the BaAg2GeS4(001) surface (I222, No. 23) (slab thickness = 8.0 Å) was studied in HSE12, where its EA equals 3.0 eV.
Within HISS, the VPd2(100) surface (Immm, No. 71) (slab thickness = 12.1 Å) (remark: doubtful: it includes the strain energy of another functional's geometry) is found to have an E_surf of 1.8 J/m2.
Ge substituting for Mo (6-fold site) in Mo3B2 (P4/mbm) (8.33% Ge) was studied in HSE03, where its electronic density of states near the Fermi level (within about 0.4 eV) equals 0.415 states/eV per atom.
Within AM05, the MgZn2SSe2(11-20) surface (P3m1, No. 156) (slab thickness = 8.0 Å) (remark: doubtful: it includes the strain energy of another functional's geometry) is found to have an E_surf of 0.4 J/m2.
Al substituting for Sn in Ba3LaSn2O9 (P-3m1) (1 in 4) was studied in hybrid DFT (HSE06), where its substitution energy E_sub equals -0.6 eV.
Within RPA@r²SCAN, Fe2RuB3 (R32) is found to have an energy relative to the composition-weighted average of RuB and FeB in their P-6m2 forms of 25.69 meV/atom.
the In2AlP3(010) surface (Cm, No. 8) (slab thickness = 6.1 Å) was studied in DFT (PBEsol), where its IP equals 5.4 eV.
Zr2Pt2Te2SSe5 (Pm, No. 6) was studied in hybrid DFT (HSE06) (remark: doubtful: it includes the strain energy of another functional's geometry), where its energy relative to the composition-weighted average of Zr2Pt2S3Se5 and Zr2Pt2Te3Se5 in their Pm forms equals 30.82 meV/atom.
The neutral Va_Sb defect in Au5AgSb (P4/mmm, No. 123) (supercell of 28 atoms) was studied in r²SCAN+rVV10, where its electronic density of states near the Fermi level (within about 0.4 eV) equals 0.345 states/eV per atom.
Within r²SCAN+rVV10, the Co_Pt defect (8-fold site) in Pt2AuZn7 (P3m1, No. 156) (sublattice concentration 1/6) (remark: doubtful) is found to have a substitution energy E_sub of 2.5 eV.
the LiTiFePt(110) surface (F-43m, No. 216) (slab thickness = 6.2 Å) was studied in DFT (PBEsol), where its E_surf equals 1.8 J/m2.
Within vdW-DF-C09, Ta7Nb5 (Cmmm, No. 65) is found to have an electronic density of states near the Fermi level (within about 0.4 eV) of 1.373 states/eV per atom.
Au3SnSb2 (Fmmm, No. 69) was studied in PET-OMAD-S (machine-learned potential), where its Hill shear modulus equals 12.49 GPa, its Hill-averaged Young's modulus equals 35.73 GPa, its Voigt-Reuss-Hill Poisson ratio ν_VRH equals 0.431, its longitudinal sound velocity vl (polycrystalline) equals 2.966 km s⁻¹, its transverse sound velocity vt of the polycrystalline aggregate equals 1.036 km s⁻¹ and its Debye temperature (elastic) equals 123.9 K.
As substituting for S (next to 2 Hg and 2 Zn) in MgHg3Zn2S6 (Cm) (1 in 18) was studied in r²SCAN+D3(BJ), where its net μ_spin per cell equals 0.999 μB and its largest local magnetic moment (spin contribution) equals 0.205 μB.
Zn2PSb3 (Cmc21) was studied in DFT (PBEsol), where its electronic density of states near the Fermi level (within about 0.4 eV) equals 0.239 states/eV per atom.
The Bi_Nb defect in NbRh (P4/mmm, No. 123) (sublattice concentration 1/16) was studied in DFT (r2SCAN), where its electronic density of states near the Fermi level (within about 0.4 eV) equals 0.770 states/eV per atom.